## barium tin oxide (Ba₄Sn₃O₁₀) (space group Cmce, No. 64)
r2SCAN meta-GGA results
mass per unit volume: 6.37 g/cm³
formation energy ΔEcp relative to the most competing phases: 80 meV per atom
E_coh: 5.17 eV per atom

## Bi₂SSe₂ (space group Pnma, No. 62)
r²SCAN+D4 results
mass per unit volume: 7.25 g/cm³
formation energy ΔEcp relative to the most competing phases: 13 meV per atom